Computed values

r2SCAN meta-GGA gives cleavage fracture on a (111) plane decorated with P_Si substitutional defects in elemental silicon (space group Fd-3m) (phosphorus sheet concentration 7.8/nm², equivalent to 1 in each primitive planar cell, neutral supercell, split at an interlayer distance of 2.36 Å) (remark: on a k-mesh that may miss the band edges) a calculated band gap (at a rigid opening of 0.25 Å) of 0.00 eV, a calculated band gap (at a rigid opening of 0.33 Å) of 0.00 eV, a calculated band gap (at a rigid opening of 0.45 Å) of 0.00 eV, a calculated band gap (at a rigid opening of 0.65 Å) of 0.00 eV, a calculated band gap (at a rigid opening of 0.9 Å) of 0.00 eV and a calculated band gap (at a rigid opening of 1.4 Å) of 0.00 eV.

r2SCAN meta-GGA predicts that (100) cleavage of silicon(IV) oxide (space group P42/mnm) (rutile-type, interlayer spacing 0.47 Å at the cleavage plane, O as the top layer of each surface) (remark: on a k-mesh that may miss the band edges) has a calculated band gap (at a rigid opening of 1.4 Å) of 4.49 eV, a calculated band gap (at a rigid opening of 1.9 Å) of 4.16 eV, a calculated band gap (at a rigid opening of 2.6 Å) of 4.08 eV and a calculated band gap (at a rigid opening of 3.6 Å) of 4.07 eV.

r2SCAN meta-GGA gives gallium mononitride (space group F-43m) (under uniaxial tension along [111], all other stress components relaxed) (remark: on a k-mesh that may miss the band edges) a calculated band gap (at 12.5% tensile strain) of 0.91 eV, a calculated band gap (at 13.6% tensile strain) of 0.85 eV, a calculated band gap (at 15% tensile strain) of 0.80 eV and a calculated band gap (at 17.5% tensile strain) of 0.98 eV.

r2SCAN meta-GGA predicts that a free-standing 0.57 nm diameter [110] nanowire of AuAl2 (space group Fm-3m) (6 atoms per repeat, as Al4Au2) (remark: partly reconstructed from the ideal cut; magnetic here, unlike the bulk, perhaps spuriously; another spin state competes) has a calculated band gap of 0.12 eV. In experiments on undoped AuAl2 (Fm-3m), the band gap is 0 eV (a metal, no gap).

r2SCAN meta-GGA gives cleavage on the (110) plane of BeSe (space group F-43m) (cut between atomic planes 1.83 Å apart, with Be and Se outermost on both sides) (remark: on a k-mesh that may miss the band edges) a calculated band gap (rigidly separated, far apart) of 3.02 eV.

r2SCAN meta-GGA predicts that cleavage on the (0001) plane of SiC (space group P63mc) (wurtzite structure, cut between atomic planes 1.90 Å apart, with Si outermost on one side and C on the other) (remark: on a k-mesh that may miss the band edges) has a calculated band gap (at a rigid opening of 0.15 Å) of 2.55 eV, a calculated band gap (at a rigid opening of 0.3 Å) of 2.32 eV, a calculated band gap (at a rigid opening of 0.45 Å) of 2.08 eV, a calculated band gap (at a rigid opening of 0.53 Å) of 1.98 eV, a calculated band gap (at a rigid opening of 0.6 Å) of 1.89 eV and a calculated band gap (at a rigid opening of 0.8 Å) of 1.44 eV.

HSE06 on r2SCAN geometries gives an ordered alloy with Ga on 1 of 16 Ge sites in Ge (space group Fd-3m) (neutral Ge15Ga cell of symmetry F-43m, in shear on (111) along [11-2], other stresses relaxed) (remark: on a coarse k-mesh that may miss the band edges) a band gap (from the highest filled to the lowest empty level, so zero if the guest adds carriers, at r2SCAN's highest stress) of 0.00 eV.